Calculated properties

elementary step Si2H6* → SiH3SiH2* + H* on NbSi2(10-12) (Si termination) with CH3O pre-adsorbed at 7.8 per nm², 1.53 nm² cell by r2SCAN+rVV10//rev-vdW-DF2 (remark: not checked against measurements; the surface itself rearranges; an adsorbed state may be short-lived; it may split as it lands) -> reaction energy (each species adsorbed separately) 0.69 eV
reaction MoO2Cl2* + Si* → MoO2Cl* + SiCl* on Si-terminated Mo3Si(110) precovered with 11.8 O per nm², 1.35 nm² cell by r2SCAN+rVV10//rev-vdW-DF2 (remark: this method puts whole depositions too far uphill; the surface itself rearranges; the layer rearranges into a higher form than its reference, and a lower one may exist; it may split as it lands; an adsorbed state may be short-lived; the layer has a lower arrangement that the search missed) -> reaction energy (each species adsorbed separately) -1.28 eV
the reaction H2O* → OH* + H* on Ru(0001) precovered with 1.3 dmbd per nm², 1.59 nm² cell, dmbd: 2,3-dimethylbutadiene by rev-vdW-DF2 (remark: not checked against measurements) -> reaction energy (each species adsorbed separately) -0.46 eV
Ir(CH2CHCH2)2(CH2CHCH)* → Ir(CH2CHCH2)2* + CH2CHCH* on Ir(100) by rev-vdW-DF2 (remark: this method puts whole depositions too far uphill) -> reaction energy (each species adsorbed separately) -0.70 eV